DFT results

## clean (110) surface of RuAl, Cl atom (bonded to Al, and to Ru of the surface; one of 2 alike) of intact adsorbed AlCl3, surface coverage 1.00 nm⁻²
r²SCAN+rVV10 results
remark: at best metastable, as a reacted form is lower
d_Cl-Al: 2.19 Å
r(Cl_ads–Ru_surf): 2.60 Å
vertical distance above the highest heavy atom of the adsorbate-free surface: 2.7 Å

## α-cristobalite SiO2(101) with 2.4 OSiMe3 and 2.4 OH per nm², Cl atom (bonded to Al) of intact adsorbed AlMe2Cl, coverage 0.61 per nm²
r²SCAN+rVV10 results
remark: one of several forms of this termination
d_Cl-Al: 2.16 Å
vertical distance above the highest heavy atom of the adsorbate-free surface: -2.3 Å